Simulation summary

Sc2Zr17Cu6Ga3Si25S4 [Amm2], (001) surface plane by r²SCAN => adsorption energy of CO by r2SCAN -0.84 eV